Calculated properties

crystal  space group  system  method  DOS within ~0.4 eV of E<sub>F</sub> [states/eV per atom]  spin polarization near the Fermi level [%]  largest atomic spin magnetic moment [Bohr magnetons]
NbCrN<sub>2</sub>  P-6m2  ferromagnetically ordered  PBE  0.589  43.72  0.641